Simulation summary

## OH-terminated α-quartz SiO2(0001) with 9.7 OH nm⁻² as geminal silanols, surface Si atom (bonded to 4 O; 2.8 Å below the surface's top heavy atom; one of 7 alike)
r2SCAN ΔSCF on r2SCAN+rVV10 geometries results
remark: its lab check passed, but had no case like this
Si 2p3/2 binding energy (referenced to the vacuum level, calibrated to one measured line): 108.73 eV
Si 2p3/2 core-level shift with respect to the substrate line: 0.04 eV
initial-state part of BE(Si 2p3/2) − BE(substrate Si 2p3/2): -0.03 eV
core-hole screening contribution to the Si 2p3/2 BE shift relative to the substrate signal: 0.07 eV

## (2×1)-reconstructed Si(100) surface with each dimer atom capped by one H, surface Si atom (bonded to 3 Si, and to Al of the adsorbate; level with the adsorbate-free surface's top heavy atom) beside the adsorbed product of the step Si-H* + AlCl3 → Si-AlCl2* + HCl, adsorption density 0.85 nm⁻²
HSE06 ΔSCF on r2SCAN+rVV10 geometries results
remark: its lab check passed, but had no case like this; the product may have lower forms
silicon 2p3/2 ionisation energy referred to the adsorbate-free surface's vacuum level after calibration against a single measured line: 103.97 eV
Si 2p3/2 core-level shift with respect to the substrate line: 0.06 eV